Calculations on thermal ALD of TiSi on Si-terminated TiSi(210) (axes b < c < a) from TiBr4, then SiH3Cl (doses: 10 Pa for 2 s then 100 Pa for 10 s, with 5 s purges) with a mean-field microkinetic model on optB88-vdW//rev-vdW-DF2 (worse than guessing on published processes) (remark: this model missed its lab check; no growth of TiSi; that may be false, as this functional puts deposition too far uphill) yield a net growth per cycle (GPC) of Si at 100 °C of 0.00 atoms/nm², a net growth per cycle (GPC) of Ti at 100 °C of 0.00 atoms/nm², a net growth per cycle (GPC) of Si at 200 °C of 0.00 atoms/nm², a net growth per cycle (GPC) of Ti at 200 °C of 0.00 atoms/nm², a net growth per cycle (GPC) of Si at 300 °C of 0.00 atoms/nm² and a net growth per cycle (GPC) of Ti at 300 °C of 0.00 atoms/nm². With a mean-field microkinetic model on r2SCAN+rVV10//rev-vdW-DF2 (worse than guessing on published processes), we obtain for thermally driven ALD of TaSi₂ on (101̄2)-oriented, Si-terminated TaSi₂ with the pulse sequence Ta((CH₃)₃CN)(N(CH₃)₂)3 → Si₃H₈ (doses: 10 Pa for 2 s then 100 Pa for 10 s, with 5 s purges) (remark: this model missed its lab check; growth from the precursor alone may be false; the model has no sink for the precursor's carbon, so any that stays limits growth; saturation is unsure, as dense layers rebuild the surface; no growth of TaSi2, with solid Si3N4 favoured; that may be false, as this functional puts deposition too far uphill; not yet steady) a net growth per cycle (GPC) of Si at 300 °C of 0.010 atoms/nm², a net growth per cycle (GPC) of Ta at 300 °C of 0.00 atoms/nm², a net growth per cycle (GPC) of Si at 400 °C of 0.012 atoms/nm² and a net growth per cycle (GPC) of Ta at 400 °C of 0.0058 atoms/nm². With a mean-field microkinetic model on optB88-vdW//rev-vdW-DF2 (worse than guessing on published processes), we obtain for thermal ALD of TiSi2 on Si-terminated C54-TiSi2(111) from Ti(CH3)2Cp2, then SiHCl3, then H2 (doses: 10 Pa for 2 s then 100 Pa for 10 s then 100 Pa for 10 s, with 5 s purges) (remark: this model missed its lab check; the model has no sink for the precursor's carbon, so any that stays limits growth; saturation is unsure, as dense layers rebuild the surface; no growth of TiSi2, with solid C favoured; that may be false, as this functional puts deposition too far uphill) a net growth per cycle (GPC) of Si at 100 °C of 0.00 atoms/nm² and a net growth per cycle (GPC) of Ti at 100 °C of 0.00 atoms/nm². With a mean-field microkinetic model on rev-vdW-DF2 (worse than guessing on published processes), we obtain for W(CO)₆/SiH₄/H₂ thermal ALD of WSi₂ (dosed in that order) on Si-terminated t-WSi₂(112) (t = tetragonal) (doses: 10 Pa for 2 s then 100 Pa for 10 s then 100 Pa for 10 s, with 5 s purges) (remark: this model missed its lab check; growth from the precursor alone may be false; the model has no sink for the precursor's carbon, so any that stays limits growth; saturation is unsure, as dense layers rebuild the surface; unlimited, CVD-like growth from an endless supply of gas, with solid SiC favoured) a net growth per cycle (GPC) of Si at 300 °C of 6.7 atoms/nm² and a net growth per cycle (GPC) of W at 300 °C of 3.4 atoms/nm².